Simulation summary

When cleavage of fluorine from surface-bound SiF₃, with SiF₂ and F both staying adsorbed, on Mo₅Si₃(110) terminated by silicon is calculated with r2SCAN+rVV10//rev-vdW-DF2 (remark: the same calculation in rev-vdW-DF2 missed its lab check), the E_a from the adsorbed reactant is 0.65 eV.
We ran HSE06 on r2SCAN geometries on an In atom (bonded to 5 O; 3.48 Å from the defect) at an O vacancy (charge +2; the missing O was bonded to 1 In, 2 Ga and 1 Zn; nearest metals Ga at 2.2 Å, Ga at 2.2 Å, In at 2.3 Å, Zn at 2.7 Å and In at 3.3 Å) in amorphous InGaZnO₄ (a-InGaZnO₄) (remark: such values missed their lab check, which had only other elements; a learned potential made the glass) and found that its quadrupole coupling constant C_Q of ¹¹⁵In is -278 MHz.
When the etch step *Al + *OH + HF(g) + NH3(g) → *Al-F + H2O(g) + NH3(g) (HF turning OH into H2O, with NH3 as the proton's relay) on (0001)-oriented AlN whose top aluminum layer is 75% OH-capped and 25% H₂O-capped (1.00 nm² surface cell) is calculated with r2SCAN+rVV10 (remark: not checked against measurements; a barrierless path may exist; a higher saddle may lie on the way; other bonds change too; the polar slab has an unscreened field; the saddle covers only a later part of the step; the surface is metastable, as it has a lower form), the E_a from the start of the path is 0.75 eV and the ΔE_TS vs. isolated reactants is -1.04 eV.
When the formation of SiF₂(OH)(SiH₃) and SiH₄ from SiF₂(SiH₃)₂ and H₂O in aqueous solution (undissociated solutes at 1 mol L⁻¹ in pure water, no explicit solvent molecules) is calculated with ωB97M-V/SMD//B3LYP-D4 (remark: checked against only a few measurements), the free-energy change ΔG from reactants to products at 25 °C is -133.8 kJ/mol and the reaction electronic energy is -118.2 kJ/mol.
We ran r2SCAN+rVV10 on the reaction Si-H + HF → Si-F + H2 of one molecule with one Si-H bond in hydrogenated amorphous SiCN with 21 atomic percent hydrogen (simulated as Si₄₆N₃₂C₂₆H₂₈) (scissile bond 1.48 Å, one site picked for low product energy, Si reaction center bound to 1 H and 3 N, departing H bound to 1 Si) (remark: the glass is a bond-switching model; this glass's gap and easiest reactions may be those of defects) and found that its zero-point correction ΔE_ZPE for the intact molecule adjacent to the bond before reaction (vs. isolated molecule and pristine glass) is 0.06 eV, its zero-point energy correction to the transition-state energy relative to the free gas and the empty glass is -0.02 eV and its ΔE_ZPE for the reaction of the free gas with the empty glass, with the by-product removed to the gas phase is -0.14 eV.
We ran r2SCAN+rVV10//rev-vdW-DF2 on the reaction HCOO* → CO2* + H* on Ru(0001) (remark: the same calculation in rev-vdW-DF2 missed its lab check) and found that its E_a from the adsorbed reactant is 0.65 eV.
We ran r2SCAN+rVV10 on one In atom on free-standing monolayer 1H-MoTe2 with one Mo vacancy (at the transition state for passing through) and found that its d_⊥ from the sheet mid-plane is 3.25 Å, its In Bader charge is 0.50 e, its atomic moment of indium by Hirshfeld analysis is 0.02 μB, its net spin magnetization is 1 μB, its nearest-neighbor In–Te distance is 2.86 Å and its deformation energy of the sheet is 1.07 eV.
When La-doped wurtzite GaN with La on 8.33% of cation sites (zero stress, single Ga₄₄La₄N₄₈ SQS, lowest-energy unconstrained switching path found, 48 f.u. reversed) is calculated with DFT (r2SCAN) (remark: not checked against measurements), the barrier height for polarization switching is 82.0 meV per formula unit.
We ran r2SCAN-D4//ωB97X-D3(BJ) on the gas-phase electron-impact dissociative ionization SbI + e⁻ → I⁺ + Sb + 2e⁻ (remark: not checked against measurements) and found that its reaction threshold energy from thermochemistry at 0 K is 12.57 eV.
We ran DFT (r2SCAN) on Ca_C in 4H-SiC (4H polytype, hexagonal (h) C site, charge -1, 1 unpaired electron, Ca relaxed off the site) (remark: rough, as an atom is too loosely held to be harmonic; its structure depends on the supercell's size) and found that its k_stretch(Ca–C) for the C closest to Ca among those adjacent to it or to its initial site is 4.1 eV/Å², its Ca–Si stretching force constant for the 2 nearest Si atoms among the neighbors of Ca and of its initial site is 9.4 eV/Å², its spring constant for stretching between calcium and the 2nd closest carbon atom adjacent to it or to its initial position is 2.6 eV/Å², its stretching constant k(Ca–Si) for the 3rd nearest Si among atoms neighboring Ca or its starting site is 9.1 eV/Å² and its k_stretch(Ca–Si) for the 4th closest Si to Ca among those adjacent to it or to its initial site is 7.3 eV/Å².
When a Zn atom (bonded to 4 O; 1.86 Å from the defect) at an O vacancy (charge +2; the missing O was bonded to 2 In and 2 Zn; nearest metals Zn at 1.9 Å, In at 2.2 Å, In at 2.3 Å, Zn at 2.5 Å and In at 3.6 Å) in amorphous 3:1:2 indium-gallium-zinc oxide is calculated with LAK on r2SCAN geometries (remark: such values missed their lab check; a learned potential made the glass), the C_Q(⁶⁷Zn) is 33.5 MHz.
We ran ωB97X-D3(BJ) on the gas-phase ligand exchange Cu(acac)2 + SiH2Cl2 → Cu(acac)Cl + SiH2ClOC(CH3)(CHC(CH3)(O)) (acac: acetylacetonate) and found that its reaction entropy ΔS_r (298 K, 1 bar) is 27.7 J/(mol K) and its ΔZPVE from reactants to products is 2.0 kJ/mol.
When NiF* → Ni* + F* on NiSi(111) (Ni/Si termination) is calculated with r2SCAN+rVV10//rev-vdW-DF2 (remark: this method puts whole depositions too far uphill; a bond is so stretched that an adsorbate may be little more than its pieces), the reaction energy for separately adsorbed reactants and products is -1.09 eV.
When the reaction CO2* → CO* + O* on N-terminated ε-TaN(10-11) is calculated with RPBE//rev-vdW-DF2 (remark: not checked against measurements), the reaction energy for separately adsorbed reactants and products is -0.87 eV.
When La-doped wurtzite AlN with La on 33.3% of cation sites ((0001) film, +2% biaxial strain, one Al₃₂La₁₆N₄₈ SQS) is calculated with DFT (LDA) (remark: not checked against measurements), the static dielectric constant in the c-plane, strain-clamped is 16.86 and the static dielectric tensor component ε_33 at fixed strain is 19.03.
We ran r2SCAN+rVV10 on SiMe3(NMe2) adsorbed on W(110), with half a layer of O in threefold hollows (2×1) (molecular adsorption, coverage 0.88 nm⁻²) and found that its nearest nonbonded approach of adsorbate H to surface W is 2.86 Å, its maximum change in Si–N bond length upon adsorption is 0.034 Å, its maximum change in C–N bond length upon adsorption is 0.016 Å and its maximum change in C–H bond length upon adsorption is -0.011 Å.
When a free-standing (110) film of 8 cation layers cut from cubic (Fm-3m) ZrO2 (with 2 H2O taken up on each face per 36 Å² cell) is calculated with LDA on r2SCAN+rVV10 geometries (remark: not checked against measurements; the film left that phase as it relaxed, and what it became depends on the search; sensitive to the arrangement of H), the vacuum-level difference ΔE_vac between the two sides (absolute value) is 0.02 eV.
When the first intermediate in the aqueous cleavage of the Si-O bond of SiF3-OSi(OH)3 (a cluster model of SiO2) by water (helped by ethylenediamine) (3 further explicit waters, etchant at 1 mol/L, associative path; at this point: adduct) is calculated with ωB97M-V/SMD//B3LYP-D4, the Si-O Wiberg bond order (bond to the leaving group) is 0.73, the q_IAO(central Si) is 2.04 e and the leaving-oxygen IAO charge is -1.03 e.
When Cl⁻ formation from gaseous Cl₂O by electron-induced ion-pair dissociation, leaving ClO⁺ is calculated with PBE0-D3(BJ)//ωB97X-D3(BJ) (remark: not checked against measurements), the reaction threshold energy from thermochemistry at 0 K is 8.61 eV.
We ran hybrid DFT (HSE06) on oxygen vacancy near the SiO₂/Si(001) interface (0.0 Å into the Si from interface 1, total charge 0, reaction: Si-Si + HF → Si-F + H-Si) (remark: one path at one site in one model; an end point may not be fully relaxed; more than one step, with one saddle converged; the path dips below its end; not checked against measurements) and found that its back-reaction barrier, E_b,rev is 1.64 eV.
We ran hybrid DFT (HSE06) on Mn_Si in beta-Si₃N₄ (M_tot = 3 μ_B at q = 0, M_tot = 4 μ_B at q = -1) and found that its acceptor ionization energy (0/−1) is 1.50 eV and its (0/−1) acceptor level below the conduction band is 4.27 eV.
When the reactant complex for gas-phase oxidative addition of CH₃CH₂I to Rh(CH₂CHCH₂)(CO) to give Rh(CH₂CHCH₂)(C₂H₅)I(CO) (total electron spin 0) is calculated with PW6B95-D3(BJ)//ωB97X-D3(BJ) (remark: not checked against measurements), the enthalpy at 298 K with respect to the infinitely separated reactants is -98.8 kJ/mol.
When Rh(CO)₂* dissociation into Rh(CO)* and CO* on Rh(211) is calculated with RPBE//rev-vdW-DF2, the E_a from the adsorbed reactant is 0.20 eV.
When breakdown of Co(CH₂CHCH₂)(CO)₃ already adsorbed on Al/Co-terminated CoAl(110) into Co(CO)₃* and CH₂CHCH₂* is calculated with RPBE//rev-vdW-DF2 (remark: the program warned about an electronic state; the reactant is unbound in this method, so this means little), the E_a from the adsorbed reactant is 0.69 eV.